Computed values

Within HSE, monoclinic C7H6N4NiS2 (P21/c) is found to have a calculated Eg (1L) of 3.08 eV.

Mn2HfSe6 (C2/m) was studied in HSE, where its calculated Eg (1L) equals 0.44 eV.

Within HSE, tetragonal lanthanum oxide iodide (P4/nmm) is found to have a calculated Eg (1L) of 4.81 eV.

monoclinic PdV2Te6 (C2/m) was studied in r2SCAN+rVV10, where its calculated Eg (1L) equals 0.00 eV.

monoclinic Ca2AtCl3 (C2/m) was studied in HSE, where its calculated Eg (1L) equals 4.81 eV.

Within r2SCAN+rVV10, rhombohedral BaSrRhCu (R3m) is found to have a calculated Eg (1L) of 0.00 eV.

trigonal magnesium diiodide (P-3m1) was studied in HSE, where its calculated Eg (1L) equals 4.62 eV.

Within HSE, YPSe2S2 (P-1) is found to have a calculated Eg (1L) of 2.96 eV.

Within r2SCAN+rVV10, monoclinic vanadium(IV) sulfide (C2/m) is found to have a calculated Eg (1L) of 0.00 eV.

Within HSE, rhombohedral GeAs2Te4 (R-3m) is found to have a calculated Eg (1L) of 0.78 eV.

orthorhombic NaH4I (Immm) was studied in HSE (remark: The exfoliation energy lies outside the usual range, so it may be wrong), where its calculated Eg (1L) equals 5.48 eV.

Within HSE, monoclinic ScNbS4 (C2/m) is found to have a calculated Eg (1L) of 0.56 eV.